Simulation summary

With DFT (r2SCAN), we obtain for interstitial hydrogen in low-density amorphous InGaZnO4 (5.24 g/cm³) (q = +1, hydroxyl, r(O–Ga) = 1.94 Å, r(O–In) = 2.31 Å, r(H···O) = 2.22 Å for the next-nearest O) (remark: a learned potential made the glass; this method's wavenumbers just missed their lab check) a harmonic wavenumber of the O–H stretching mode of 3714 1/cm, an oxygen–hydrogen bond length of 0.968 Å and a Bader atomic charge of H of 0.59 e.
Calculations on interstitial H in amorphous In-Ga-Zn oxide (In:Ga:Zn = 4:1:1) (charge +1, as a hydroxyl whose O is bonded to Ga at 2.12 Å, In at 2.19 Å, In at 2.29 Å, with the next O 1.74 Å from H) with DFT (r2SCAN) (remark: a learned potential made the glass; this method's wavenumbers just missed their lab check) yield a harmonic wavenumber of the O–H stretching mode of 3297 1/cm, an oxygen–hydrogen bond length of 0.986 Å and a Bader atomic charge of H of 0.63 e.